Task: estimate the r2SCAN meta-GGA result for a free-standing 2D crystal of Pt2Se3Te (#10) (2 layers).
Answer: density of states N(E) averaged over approximately E_F ± 0.2 eV 0.176 states/eV per atom

Task: estimate the optPBE-vdW result for a neutral Zn vacancy (9-fold site) in MgScZn3 (P21/m) (40-atom cell, from the pure elements) (remark: doubtful: it includes the strain energy of another functional's geometry).
Answer: defect formation energy 1.05 eV

Task: estimate the PBEsol+D3(BJ) result for a neutral vacant indium site (Va_{In}) in InGa3N4 (#115) (32-atom cell).
Answer: total spin moment m_s of the cell 2.962 μB and largest local spin magnetic moment μ_spin 0.446 μB

Task: estimate the DFT (PBEsol) result for the (100) AgZnPS4 surface (#82) (14.2 Å film).
Answer: valence band maximum below the vacuum level 6.04 eV

Task: estimate the r2SCAN meta-GGA result for a neutral hydrogen interstitial (H_{i}) in vacancy-ordered double perovskite rubidium hexachlorozirconate (#225) (36-atom cell, from the pure elements).
Answer: defect formation energy 2.50 eV

Q: What does HSE06 hybrid DFT give for MgZnTe2 (#31)?
A: The ΔH_f is -0.81 eV atom⁻¹.

Task: estimate the r2SCAN+D3(BJ)-ATM result for SnAu2InBi (#156).
Answer: volume per atom 27.8 Å³/atom

Task: estimate the DFT-LDA result for the (010) Ru3NiAl6 surface (#38) (6.5 Å film).
Answer: computed band gap E_g 0.00 eV

Q: What does r2SCAN meta-GGA give for the (10-11) Pt2Sn5 surface (#166) (3.9 Å film)?
A: The ⟨d_NN⟩ is 2.739 angstrom, the slab thickness d between the centres of the outermost atoms is 2.582 angstrom and the shortest nearest-neighbor distance is 2.717 angstrom.

Task: estimate the DFT (PBEsol) result for Ti4NO (#109) (remark: doubtful: the cell is unstable against strain in DFT).
Answer: C11 401.1 GPa, C12 111.9 GPa, C13 110.4 GPa, C33 424.1 GPa and C44 151.7 GPa

Q: What does TM give for the (100) Ag4Cu3 surface (#12) (9.4 Å film)?
A: The density of states N(E) averaged over approximately E_F ± 0.2 eV is 0.316 states/eV per atom.

Task: estimate the HISS result for Sr2Ag4SbAs3 (C222).
Answer: density of states N(E) averaged over approximately E_F ± 0.4 eV 0.184 states/eV per atom

Task: estimate the HSE06 hybrid DFT result for a silicon dopant on a phosphorus site (Si_{P}) in a sheet of P2WO8 (1 in 6) (remark: doubtful).
Answer: valence band maximum below the vacuum level 10.99 eV

Task: estimate the DFT-LDA result for Ba2Ca7 (#162).
Answer: computed band gap E_g 0.00 eV

Task: estimate the r2SCAN+D3(BJ) result for a free-standing 2D crystal of HfTeHI (#160) (3 layers) (remark: doubtful).
Answer: E_vac − E_CBM 2.40 eV

Q: What does HSE06 hybrid DFT give for the (110) Co3Al2Si surface (#123) (3.9 Å film)?
A: The computed band gap E_g is 0.00 eV.